Computed values

Task: estimate the RPBE//rev-vdW-DF2 result for Ir(211) with adsorbed CH3CH2CH2C (remark: the same calculation in rev-vdW-DF2 missed its lab check).
Answer: ΔE_form (ref. CH4(g) and H2(g)) 3.05 eV

Task: estimate the HSE06 hybrid DFT result for F on O's site in amorphous InGaZnO4 of low density (5.53 g/cm³) (at an O site originally bonded to Zn at 1.96 Å, In at 2.05 Å, In at 2.07 Å, Fermi level at the conduction band minimum, against ½F2 and ½O2) (remark: a learned potential made the glass; not checked against measurements; one site in one model).
Answer: defect formation energy, q = +1 -1.00 eV

Q: What does RPBE//rev-vdW-DF2 give for Ni(CH2CHCH2)Cp adsorbed on Ni/Si-terminated NiSi(111) (remark: the same calculation in rev-vdW-DF2 missed its lab check)?
A: The formation energy (against Ni(CH2CHCH2)Cp(g)) is -0.57 eV and the formation energy relative to Ni(s), CH4(g) and H2(g) is 10.06 eV.

Task: estimate the rev-vdW-DF2 result for Co(0001) with adsorbed CH3N(C)CHCO (remark: this method missed its lab check).
Answer: formation energy w.r.t. CH4(g) + NH3(g) + H2O(g) + H2(g) 5.01 eV

Task: estimate the rev-vdW-DF2 result for Rh(111) with adsorbed CH3C(O)2CHC(CH3)O (remark: this method missed its lab check).
Answer: energy of formation from CH4(g), H2O(g) and H2(g) 5.24 eV

Task: estimate the r2SCAN+rVV10//rev-vdW-DF2 result for SiI2OH(ads) on Si-terminated MoSi2(112), tetragonal phase (remark: the same calculation in rev-vdW-DF2 missed its lab check; some starts fell apart, so it may be short-lived).
Answer: formation energy w.r.t. H2O(g) + SiH4(g) + HI(g) + H2(g) -3.79 eV

Task: estimate the rev-vdW-DF2 result for C2(ads) on TaSi2(10-12) with Si termination (remark: this method missed its lab check).
Answer: ΔE_form (ref. CH4(g) and H2(g)) 3.28 eV

Q: What does r2SCAN meta-GGA give for O interstitial in amorphous In-Ga-Zn-O (In:Ga:Zn = 1:1:2) (at a site where it rests at charge 0 as a peroxide ion, with O bonded to Ga at 2.14 Å, Zn at 2.16 Å, In at 2.22 Å, and O bonded to Ga at 1.91 Å, Zn at 2.10 Å, Zn at 2.11 Å, Fermi level at the conduction band minimum, against ½O2) (remark: a learned potential made the glass; not checked against measurements, and a related check on crystals missed; one site in one model)?
A: The defect formation energy, q = 0 is 0.93 eV and the defect formation energy, q = -2 is -0.39 eV.